Relaxed structures from a DFT study of randomly placed Pt atoms on Ru sites in Ru (P63/mmc); 3.1 per 100 lattice sites

They can include metastable forms, forms that only their symmetry keeps from distorting, and reference structures, such as a clean host or a free molecule. Many lattices were held, and may come from another functional. Learned potentials proposed many of the starting structures, and made any amorphous part.

A periodic cell (6 Pt and 186 Ru atoms), relaxed in PBEsol with the lattice free:
192
Lattice="5.3794 -9.3168 -8.4824 10.758 0.001 8.4808 -5.3802 -9.3162 8.4812" pbc="T T T"
Ru 5.374 -10.874 -5.333
Ru 4.03 -8.539 -5.306
Ru 6.725 -8.529 -5.332
Ru 2.689 -12.423 -3.182
Ru 5.361 -12.439 -3.178
Ru 4.016 -10.097 -3.18
Pt 6.721 -10.105 -3.201
Ru 2.69 -7.766 -3.192
Ru 5.361 -7.74 -3.212
Ru 8.087 -7.737 -3.206
Ru 4.037 -5.442 -3.191
Ru 9.425 -10.089 -3.148
Ru 2.69 -15.53 -1.066
Ru 1.343 -13.199 -1.061
Ru 4.035 -13.194 -1.052
Ru 6.724 -13.199 -1.059
Ru 2.687 -10.872 -1.057
Ru 1.361 -8.546 -1.089
Ru 4.01 -8.531 -1.065
Ru 9.43 -8.533 -1.058
Ru 12.097 -8.532 -1.057
Ru 2.697 -6.231 -1.063
Ru 5.365 -6.193 -1.062
Ru 8.083 -6.19 -1.058
Pt 1.348 -3.88 -1.063
Ru 4.056 -3.887 -1.071
Ru 5.364 -10.896 -1.03
Ru 8.083 -10.89 -1.028
Ru 10.761 -10.87 -1.049
Pt 6.721 -8.525 -1.034
Ru 5.379 -3.118 1.033
Ru -0.002 -17.074 1.055
Ru 2.687 -17.075 1.053
Ru 4.034 -14.753 1.058
Ru 6.725 -14.75 1.062
Ru 1.347 -14.748 1.058
Ru -0.001 -12.423 1.055
Ru 2.684 -12.416 1.062
Ru 5.376 -12.427 1.067
Ru 8.071 -12.426 1.069
Ru 10.758 -12.425 1.065
Ru 1.358 -10.111 1.06
Ru 4.031 -10.094 1.062
Ru 6.724 -10.105 1.09
Ru 9.417 -10.095 1.064
Ru 12.1 -10.086 1.062
Ru 14.789 -10.089 1.062
Pt 0 -7.77 1.063
Ru 2.707 -7.77 1.069
Ru 5.356 -7.759 1.095
Ru 8.087 -7.754 1.092
Ru 10.759 -7.762 1.061
Ru 13.451 -7.763 1.053
Ru 1.352 -5.428 1.09
Ru 4.032 -5.437 1.06
Ru 6.722 -5.44 1.055
Ru 9.418 -5.433 1.057
Ru -0.011 -3.105 1.083
Ru 2.696 -3.111 1.082
Ru 1.34 -0.774 1.05
Ru 9.424 -3.885 3.148
Ru 2.682 -1.556 3.144
Ru 4.024 -17.84 3.175
Ru -0.005 -15.521 3.172
Ru 2.695 -15.529 3.173
Ru 5.379 -15.525 3.181
Ru 8.065 -15.533 3.181
Ru -1.344 -13.197 3.177
Ru 1.342 -13.196 3.177
Ru 4.033 -13.199 3.179
Ru 6.723 -13.2 3.182
Ru 9.416 -13.194 3.184
Ru 12.101 -13.2 3.186
Ru -0.001 -10.87 3.181
Ru 2.692 -10.87 3.182
Ru 5.379 -10.873 3.186
Ru 8.067 -10.872 3.187
Ru 10.757 -10.867 3.181
Ru 13.44 -10.87 3.179
Ru 1.353 -8.551 3.209
Ru -1.357 -8.546 3.207
Ru 4.035 -8.541 3.189
Ru 6.722 -8.539 3.183
Ru 9.418 -8.542 3.18
Ru 12.102 -8.54 3.178
Ru 0 -6.203 3.209
Ru 2.694 -6.206 3.185
Ru 5.372 -6.21 3.184
Ru 8.067 -6.201 3.182
Ru 10.759 -6.213 3.173
Ru 13.447 -6.212 3.173
Ru -1.351 -3.881 3.185
Ru 1.343 -3.881 3.19
Ru 4.029 -3.901 3.178
Ru 6.72 -3.908 3.151
Pt 5.383 -1.552 3.178
Ru 5.387 -17.083 5.297
Ru 8.071 -17.08 5.305
Ru 4.029 -14.752 5.295
Ru 9.412 -14.75 5.3
Ru 1.344 -14.75 5.293
Ru 6.723 -14.749 5.3
Ru 12.105 -14.747 5.302
Ru -2.69 -12.412 5.268
Ru 0.005 -12.42 5.288
Ru 2.688 -12.422 5.302
Ru 5.38 -12.419 5.299
Ru 8.069 -12.422 5.3
Ru 10.757 -12.421 5.304
Ru -1.346 -10.094 5.295
Ru 1.348 -10.095 5.301
Ru 4.033 -10.098 5.3
Ru 6.722 -10.092 5.3
Ru 9.408 -10.094 5.301
Ru 12.114 -10.098 5.3
Ru -2.695 -7.766 5.298
Ru -0.003 -7.763 5.309
Ru 2.691 -7.763 5.303
Ru 5.384 -7.76 5.305
Ru 8.067 -7.764 5.298
Ru 10.754 -7.76 5.293
Ru 6.712 -5.453 5.304
Ru -1.342 -5.425 5.305
Ru 1.344 -5.436 5.308
Ru 4.03 -5.429 5.309
Ru 9.423 -5.447 5.298
Ru 12.103 -5.441 5.268
Ru 2.711 -3.125 5.303
Ru 5.359 -3.122 5.332
Pt 8.065 -3.102 5.295
Ru 10.768 -3.1 5.265
Ru 6.717 -0.749 5.328
Ru 9.421 -17.86 7.422
Ru 5.377 -15.527 7.415
Ru 8.068 -15.521 7.416
Ru 10.757 -15.526 7.416
Ru 1.335 -13.199 7.415
Ru 4.034 -13.205 7.415
Ru 6.725 -13.197 7.419
Ru 9.414 -13.196 7.415
Ru -0.003 -10.87 7.414
Ru 2.693 -10.868 7.416
Ru 5.378 -10.865 7.421
Ru 8.065 -10.874 7.416
Ru 10.758 -10.867 7.416
Ru -2.681 -10.849 7.417
Ru -4.037 -8.536 7.42
Ru -1.352 -8.545 7.419
Ru 1.347 -8.538 7.42
Ru 4.036 -8.537 7.422
Ru 6.724 -8.541 7.418
Ru 9.404 -8.538 7.394
Ru 0.001 -6.208 7.427
Ru 2.687 -6.212 7.427
Ru 5.377 -6.215 7.427
Ru 8.065 -6.212 7.423
Ru 10.75 -6.218 7.393
Ru 4.023 -3.881 7.436
Ru 9.399 -3.882 7.447
Ru 8.069 -1.537 7.449
Ru 10.745 -1.536 7.416
Ru 6.722 -3.892 7.45
Ru 6.722 -14.753 9.533
Ru 9.412 -14.749 9.537
Ru 2.689 -12.424 9.533
Ru 5.379 -12.421 9.53
Ru 8.072 -12.413 9.536
Ru -1.35 -10.084 9.517
Ru 1.355 -10.083 9.51
Ru 4.036 -10.089 9.533
Ru 6.723 -10.094 9.542
Ru 9.4 -10.106 9.534
Ru -0.003 -7.761 9.537
Ru 2.687 -7.76 9.539
Ru 5.388 -7.764 9.543
Ru 8.049 -7.767 9.543
Ru 4.033 -5.436 9.546
Ru 6.72 -5.436 9.546
Ru 9.407 -5.42 9.545
Ru 8.068 -3.111 9.548
Ru 6.727 -13.197 11.647
Ru 2.707 -10.848 11.632
Ru 5.367 -10.864 11.653
Ru 8.073 -10.867 11.656
Ru 1.356 -8.521 11.657
Ru 4.035 -8.534 11.656
Ru 6.721 -8.539 11.661
Ru 5.381 -6.211 11.667
Ru 8.068 -6.209 11.665
Ru 4.045 -10.07 13.778
Ru 6.722 -10.091 13.776
Ru 5.374 -7.766 13.778

A periodic cell (6 Pt and 186 Ru atoms), relaxed in PBEsol with the lattice free:
192
Lattice="-8.0596 9.3111 -4.2439 -2.6888 4.6514 12.7272 10.7582 9.3192 -0.0053" pbc="T T T"
Ru -6.717 8.537 -3.186
Ru -5.371 10.86 -3.182
Ru -2.687 10.872 -3.188
Ru -4.011 13.173 -3.183
Ru -1.335 13.195 -3.181
Ru 0.003 15.524 -3.182
Ru 2.7 15.526 -3.184
Ru 1.354 17.846 -3.191
Ru -4.025 5.438 -1.066
Ru -1.345 5.432 -1.066
Ru 1.328 5.406 -1.085
Ru -5.377 7.761 -1.065
Ru -2.673 7.764 -1.069
Ru -0.02 7.766 -1.062
Pt 2.677 7.77 -1.066
Ru -6.719 10.091 -1.067
Ru -4.024 10.091 -1.064
Ru -1.338 10.09 -1.066
Ru 1.336 10.11 -1.067
Ru 6.73 10.093 -1.065
Ru -5.365 12.411 -1.06
Ru -2.68 12.415 -1.059
Ru 0.011 12.41 -1.063
Ru 2.692 12.427 -1.065
Ru 5.384 12.417 -1.066
Ru 8.075 12.423 -1.069
Ru -1.335 14.748 -1.064
Ru 1.355 14.744 -1.071
Ru 4.042 14.751 -1.072
Ru 0.016 17.077 -1.092
Ru 2.697 17.078 -1.075
Ru 4.052 10.121 -1.045
Ru -6.738 8.542 1.031
Ru -4.014 8.541 1.029
Ru 5.38 10.857 1.032
Ru 4.028 13.203 1.022
Ru 6.739 13.209 1.024
Ru 2.693 15.526 1.045
Ru 5.381 15.516 1.024
Ru 0.001 1.559 1.059
Ru -1.34 3.881 1.057
Ru 1.332 3.859 1.064
Ru -2.674 6.211 1.055
Ru -0.017 6.206 1.059
Pt 2.69 6.192 1.091
Ru 5.397 6.198 1.06
Ru -1.345 8.539 1.06
Ru 6.732 8.539 1.053
Ru 1.326 8.562 1.088
Ru 4.05 8.56 1.08
Ru -8.062 10.863 1.057
Ru -5.374 10.859 1.056
Ru -2.684 10.867 1.056
Ru 0.011 10.862 1.056
Ru 2.693 10.868 1.057
Ru 8.072 10.875 1.053
Ru -6.721 13.185 1.06
Ru -4.022 13.194 1.061
Ru -1.338 13.193 1.056
Ru 1.344 13.204 1.051
Ru -2.692 15.5 1.06
Ru 0.021 15.508 1.052
Pt -1.335 17.844 1.064
Ru 1.37 17.85 1.053
Ru 6.736 10.086 3.147
Ru -0.01 3.102 3.185
Ru -4.009 5.432 3.18
Ru -1.34 5.431 3.185
Ru 1.329 5.42 3.214
Ru 4.047 5.421 3.21
Pt -5.373 7.762 3.178
Ru -2.669 7.755 3.182
Ru -0.008 7.762 3.186
Ru 2.695 7.779 3.208
Ru 5.374 7.757 3.158
Ru -6.731 10.102 3.183
Ru -4.015 10.101 3.178
Ru -1.338 10.094 3.178
Ru 1.342 10.088 3.179
Ru 4.033 10.076 3.184
Ru 9.419 10.092 3.173
Ru -8.055 12.405 3.185
Ru -5.369 12.413 3.176
Ru -2.689 12.409 3.176
Ru 0.016 12.417 3.178
Ru 2.678 12.43 3.17
Pt 5.386 12.424 3.173
Ru 8.087 12.435 3.171
Ru -4.027 14.738 3.184
Ru -1.335 14.749 3.179
Ru 1.353 14.744 3.178
Ru 4.019 14.747 3.179
Ru -2.695 17.06 3.207
Ru 0.027 17.068 3.205
Ru 2.683 17.072 3.181
Ru 1.353 19.41 3.178
Ru -1.346 3.872 5.311
Ru -2.683 6.207 5.308
Ru 0.001 6.207 5.305
Ru 2.688 6.206 5.308
Ru -4.019 8.54 5.329
Ru -1.344 8.535 5.3
Ru 1.354 8.538 5.306
Ru 4.015 8.534 5.307
Ru -8.064 10.863 5.304
Ru -5.373 10.863 5.303
Ru -2.686 10.864 5.302
Ru 0.004 10.862 5.299
Ru 2.692 10.865 5.298
Ru 5.374 10.872 5.333
Ru 8.077 10.887 5.299
Ru -9.4 13.188 5.302
Ru -6.718 13.189 5.302
Ru -4.029 13.188 5.301
Ru -1.342 13.192 5.29
Ru 1.348 13.195 5.294
Ru 4.037 13.19 5.325
Ru 6.738 13.201 5.329
Ru -5.372 15.515 5.301
Ru -2.684 15.511 5.303
Ru 0.007 15.523 5.3
Ru 2.692 15.531 5.299
Ru 5.382 15.514 5.326
Ru -1.337 17.848 5.301
Ru -4.032 17.852 5.302
Ru 1.352 17.853 5.3
Ru 4.031 17.86 5.323
Ru 0.006 20.181 5.3
Ru -1.342 5.435 7.426
Ru 1.344 5.429 7.426
Ru -5.375 7.756 7.424
Ru -2.682 7.757 7.427
Ru 0.003 7.758 7.423
Ru 2.689 7.756 7.426
Ru -6.72 10.087 7.423
Ru -4.027 10.089 7.424
Ru -1.341 10.083 7.414
Ru 1.349 10.082 7.418
Ru 4.037 10.085 7.425
Ru -8.061 12.414 7.424
Ru -5.373 12.415 7.42
Ru -2.688 12.416 7.416
Ru -0.006 12.41 7.39
Ru 2.704 12.408 7.392
Ru 5.386 12.419 7.425
Ru 8.074 12.423 7.43
Ru -6.715 14.74 7.423
Ru -4.027 14.74 7.42
Ru -1.341 14.748 7.412
Ru 4.038 14.747 7.417
Ru 6.729 14.749 7.422
Ru 1.351 14.764 7.383
Ru -5.372 17.075 7.417
Ru -2.682 17.069 7.418
Ru 0.007 17.076 7.416
Ru 2.694 17.081 7.418
Ru -1.336 19.401 7.424
Ru 1.351 19.406 7.413
Ru 0.014 21.733 7.417
Ru 6.728 10.1 7.452
Ru -2.692 6.202 9.545
Ru 0 6.204 9.548
Ru -4.033 8.532 9.543
Ru -1.343 8.535 9.539
Ru 1.349 8.527 9.543
Ru -0.008 10.836 9.514
Ru 2.707 10.849 9.536
Ru -8.062 10.862 9.545
Ru -5.372 10.865 9.54
Ru -2.691 10.862 9.538
Ru 5.38 10.867 9.544
Ru -6.719 13.188 9.542
Ru -4.022 13.184 9.537
Ru -1.373 13.198 9.508
Pt 1.362 13.199 9.51
Ru 4.06 13.191 9.542
Ru 6.717 13.194 9.543
Ru -2.686 15.521 9.535
Ru -0.001 15.542 9.544
Ru 2.704 15.544 9.532
Ru 5.385 15.526 9.54
Ru -1.333 17.839 9.538
Ru 1.349 17.85 9.539
Ru 4.036 17.848 9.539
Ru 1.366 10.06 11.638
Ru -1.345 5.429 11.663
Ru -2.683 7.76 11.66
Ru 0.002 7.754 11.665
Ru 4.041 10.084 11.667
Ru 2.724 12.409 11.691
Ru 5.375 12.416 11.663
Ru 6.725 14.744 11.67

A periodic cell (6 Pt and 186 Ru atoms), relaxed in PBEsol with the lattice free:
192
Lattice="1.3392 -2.3205 12.7209 -12.1109 -6.9914 0.0007 6.7188 -11.6356 -4.2487" pbc="T T T"
Ru -5.385 -17.075 -3.187
Ru -2.7 -17.075 -3.188
Ru 1.339 -14.753 -3.196
Ru -4.046 -14.745 -3.184
Ru -1.358 -14.747 -3.188
Ru -0.017 -12.411 -3.193
Ru 2.667 -12.409 -3.215
Ru 5.384 -12.41 -3.218
Ru 4.027 -10.086 -3.19
Ru -4.045 -17.849 -1.07
Ru -5.391 -15.526 -1.064
Ru -2.701 -15.518 -1.072
Ru -0.021 -15.534 -1.093
Ru -6.731 -13.193 -1.064
Ru -4.046 -13.19 -1.068
Ru -1.352 -13.188 -1.069
Ru 1.311 -13.179 -1.097
Pt 4.026 -13.188 -1.069
Ru -8.079 -10.868 -1.064
Ru -5.39 -10.872 -1.066
Ru -2.698 -10.867 -1.068
Ru -0.009 -10.862 -1.073
Ru 5.396 -10.85 -1.092
Ru 2.661 -10.85 -1.098
Ru -6.733 -8.54 -1.066
Ru -4.049 -8.544 -1.092
Ru -1.337 -8.543 -1.098
Ru 1.347 -8.541 -1.069
Ru 4.03 -8.519 -1.092
Ru -2.691 -6.196 -1.094
Ru -0.001 -6.201 -1.069
Ru 2.687 -6.203 -1.068
Ru 1.344 -3.879 -1.062
Ru -4.057 -10.113 1.03
Ru -5.414 -7.758 1.032
Pt -2.682 -7.756 1.032
Ru -1.336 -5.415 1.05
Ru -2.69 -3.121 1.028
Ru -5.373 -17.071 1.054
Ru -2.712 -17.066 1.052
Ru -6.732 -14.73 1.059
Ru -4.04 -14.742 1.054
Ru -1.376 -14.745 1.055
Pt 1.335 -14.734 1.055
Ru -8.081 -12.422 1.056
Ru -5.394 -12.419 1.054
Ru -2.701 -12.418 1.051
Ru -0.025 -12.388 1.055
Ru 2.662 -12.402 1.081
Ru 5.393 -12.421 1.081
Ru -9.424 -10.093 1.055
Ru -6.737 -10.094 1.056
Ru -1.328 -10.109 1.058
Ru 1.314 -10.087 1.056
Pt 4.025 -10.088 1.056
Ru -10.76 -7.768 1.059
Ru -8.07 -7.769 1.056
Ru 0.019 -7.759 1.052
Ru 2.671 -7.737 1.057
Ru -6.736 -5.436 1.055
Ru -4.044 -5.42 1.051
Ru 1.352 -5.436 1.056
Ru -0.008 -3.106 1.055
Ru 6.711 -13.189 3.149
Ru -4.046 -17.834 3.151
Ru -1.36 -17.842 3.173
Ru -5.391 -15.515 3.173
Ru -2.704 -15.515 3.176
Ru -0.021 -15.524 3.201
Ru 2.685 -15.526 3.201
Ru -6.73 -13.185 3.179
Ru -4.045 -13.189 3.178
Ru -1.366 -13.183 3.18
Ru 1.326 -13.175 3.207
Ru 4.022 -13.186 3.177
Ru -8.082 -10.866 3.177
Ru -5.398 -10.886 3.179
Ru -2.693 -10.88 3.177
Ru -0.01 -10.859 3.185
Ru 2.67 -10.857 3.207
Ru 5.383 -10.859 3.203
Ru -9.42 -8.539 3.178
Ru -6.752 -8.538 3.181
Pt -4.053 -8.544 3.201
Ru -1.323 -8.537 3.205
Ru 1.335 -8.531 3.182
Ru 4.029 -8.52 3.201
Ru -8.076 -6.211 3.182
Ru -5.394 -6.189 3.175
Ru -2.68 -6.182 3.202
Ru -0.004 -6.196 3.179
Ru 2.688 -6.201 3.181
Ru -4.037 -3.905 3.155
Ru -1.339 -3.904 3.178
Ru 1.341 -3.876 3.181
Ru 0.018 -1.547 3.171
Pt -4.047 -19.398 5.293
Ru -5.399 -17.053 5.295
Ru -2.7 -17.052 5.296
Ru -0.016 -17.069 5.294
Ru -6.733 -14.747 5.297
Ru -4.05 -14.744 5.297
Ru -1.366 -14.748 5.296
Ru 1.329 -14.739 5.295
Ru 4.023 -14.738 5.293
Ru -8.083 -12.414 5.298
Ru -5.394 -12.418 5.301
Ru -2.702 -12.414 5.297
Ru -0.016 -12.406 5.299
Ru 2.684 -12.41 5.297
Ru 5.352 -12.414 5.3
Ru -9.419 -10.096 5.298
Ru -6.738 -10.092 5.298
Ru -4.045 -10.104 5.327
Ru -1.352 -10.092 5.302
Ru 1.333 -10.085 5.3
Ru 4.027 -10.08 5.298
Ru -10.765 -7.765 5.299
Ru -8.074 -7.758 5.3
Ru -5.401 -7.752 5.33
Ru -0.001 -7.756 5.299
Ru -2.691 -7.744 5.327
Ru 2.683 -7.749 5.297
Ru -6.742 -5.447 5.305
Ru -4.03 -5.448 5.308
Ru -1.348 -5.428 5.304
Ru 1.345 -5.429 5.299
Ru -2.678 -3.119 5.328
Ru -0.018 -3.094 5.297
Ru -4.051 -17.83 7.443
Ru -1.359 -17.841 7.416
Ru -5.395 -15.516 7.417
Ru -2.704 -15.512 7.419
Ru -0.015 -15.515 7.418
Ru 2.671 -15.513 7.413
Ru -6.739 -13.191 7.418
Ru -4.047 -13.189 7.417
Ru -1.36 -13.189 7.414
Ru 1.331 -13.183 7.414
Ru 4.019 -13.182 7.409
Ru 6.707 -13.186 7.438
Ru -8.078 -10.864 7.416
Ru -5.39 -10.865 7.42
Ru -2.701 -10.863 7.417
Ru -0.009 -10.857 7.415
Ru 2.682 -10.855 7.421
Ru 5.37 -10.855 7.417
Ru -9.411 -8.545 7.392
Ru -6.735 -8.536 7.42
Ru -4.046 -8.534 7.427
Ru -1.349 -8.53 7.416
Ru 1.34 -8.528 7.417
Ru 4.027 -8.526 7.418
Ru -5.39 -6.206 7.421
Ru -2.689 -6.207 7.426
Ru -0.001 -6.203 7.414
Ru 2.686 -6.201 7.417
Ru -1.347 -3.88 7.424
Ru 1.338 -3.873 7.413
Ru -5.396 -17.062 9.538
Ru -6.738 -14.744 9.539
Ru -4.052 -14.741 9.536
Ru -1.359 -14.739 9.538
Ru -8.087 -12.406 9.538
Ru -5.395 -12.415 9.538
Ru -2.708 -12.413 9.534
Ru -0.013 -12.411 9.536
Ru 2.672 -12.407 9.533
Ru -9.413 -10.105 9.539
Ru -6.738 -10.088 9.538
Ru -4.048 -10.088 9.538
Ru -1.355 -10.083 9.529
Ru 1.34 -10.082 9.537
Ru 4.025 -10.074 9.531
Ru -8.062 -7.763 9.54
Ru -5.398 -7.758 9.54
Ru -2.696 -7.757 9.537
Ru -0.009 -7.751 9.534
Ru 2.683 -7.752 9.538
Ru -4.041 -5.434 9.544
Ru -1.347 -5.421 9.538
Ru 1.341 -5.426 9.539
Ru -0.016 -3.114 9.536
Ru -8.078 -10.863 11.661
Ru -9.413 -8.541 11.687
Ru -6.732 -8.535 11.663
Ru -4.05 -8.528 11.655
Ru -5.39 -6.205 11.659
Ru -2.698 -6.206 11.654
Ru -0.004 -6.202 11.654
Ru -1.354 -3.874 11.664
Ru 1.343 -3.872 11.659
